Simulation summary

Formula, Space group, Case, Theory, Remark, Result
Cu6Ag2Ge (copper silver germanide), Imm2, -, PBEsol, -, volume 13.0 Å³/atom
Cs3K3Br2ClI3, Cm, -, EV93, -, electron effective mass 0.41 m_e
Ge5SSe2Te2, R3m, -, HSE06, -, calculated smallest direct gap 0.599 eV
CsSrTlCl6, P312, -, r2SCAN, -, density 3.084 g/cm³; mean distance to the nearest neighbour 2.748 Å; lattice constant a 7.237 Å; lattice constant c 7.569 Å; mean distance from the Sr site to its 6 nearest neighbours 2.897 Å
MoTaV2Ge2 (molybdenum tantalum vanadium germanide), P4mm, -, PET-OMAD-S (machine-learned potential), -, formation energy -0.32 eV/atom
ZrMoSe2Te2, P-6m2, -, HSE06, -, calculated band gap 0.00 eV
Ba2Cu3O5, Cmmm, -, HISS, -, volume 14.8 Å³/atom
Mg-Ag-Pd-Sn compound Mg2Ag2PdSn, Cm, -, PBEsol, -, density of states within about 0.4 eV of the Fermi level 0.247 states/eV per atom; highest zone-centre vibration of the computed cell 256.1 cm⁻¹
Sc2InGaN4 (scandium indium gallium nitride), P4mm, -, HSE06, -, density 6.097 g/cm³; mean distance to the nearest neighbour 2.159 Å; lattice constant a 3.186 Å; lattice constant c 8.868 Å; mean distance from the Ga site to its 6 nearest neighbours 2.213 Å
half-Heusler HfPdSn, -, 1 GPa, r2SCAN, -, calculated smallest direct gap 1.583 eV
V-Pt compound VPt, P4/mmm, -2% [001] uniaxial strain, PBEsol+DMFT, -, largest lasting moment of a d shell in the paramagnet 0.340 μB; largest instantaneous moment of a d shell 1.941 μB; mass enhancement of the quasiparticles 1.392
scandium(III) sulfide, R-3c, -, PBEsol, without LO-TO splitting, highest zone-center phonon 344 cm-1
1T-tungsten disulfide, -, -, r2SCAN+rVV10, -, density of states within about 0.4 eV of the Fermi level 0.399 states/eV per atom
tin disulfide, R-3m, -, PET-MAD-S 1.6+D3(BJ) (machine-learned potential), -, volume 22.9 Å³/atom
Zr-In compound Zr7In, Fm-3m, -, r2SCAN, -, volume 23.0 Å³/atom
K-In compound KIn2, Imma, -, PBEsol, -, lowest optical phonon at the zone centre (negative if imaginary) 54.82 cm⁻¹